Simulation summary

Compound	Space group	Theory	Result
La<sub>2</sub>Rh<sub>3</sub>CuAs<sub>4</sub>	P-4m2, tetragonal	r2SCAN	absorption of a small sphere in water (400 to 700 nm) 17 μm²/μm³; absorption of a small sphere in water (700 to 1350 nm) 8.0 μm²/μm³
Cs<sub>2</sub>CdZnP<sub>2</sub>	Ibam, orthorhombic	r2SCAN+rVV10	hole mass (along a) 0.44 m_e; hole mass (along c) 0.48 m_e; hole mass (along b) 18 m_e
Li<sub>2</sub>Pt	P6/mmm, hexagonal	r2SCAN	calculated band gap 0.00 eV
Ti<sub>5</sub>In<sub>6</sub>	Immm, orthorhombic	r2SCAN	elastic constant (C11) 140 GPa; elastic constant (C12) 62.7 GPa; elastic constant (C13) 52.3 GPa; elastic constant (C22) 110 GPa; elastic constant (C23) 74.6 GPa; elastic constant (C33) 132 GPa
Ba<sub>2</sub>RhAuGa	P4/nmm, tetragonal	r2SCAN	reflectance (450 nm) 37 %; reflectance (550 nm) 48 %; reflectance (633 nm) 57 %; reflectance (650 nm) 57 %
Pd<sub>5</sub>AuBi	P4/mmm, tetragonal	r2SCAN	formation energy -0.14 eV per atom
RhPd<sub>5</sub>	P4/mmm, tetragonal	r2SCAN	elastic constant (C11) 311 GPa; elastic constant (C12) 102 GPa; elastic constant (C13) 160 GPa; elastic constant (C33) 248 GPa; elastic constant (C44) 95.1 GPa; elastic constant (C66) 42.3 GPa
Cu2OCl2	Fddd	r2SCAN	electron mass (along a) 8.4 m_e; electron mass (along b) 10 m_e; electron mass (along c) 28 m_e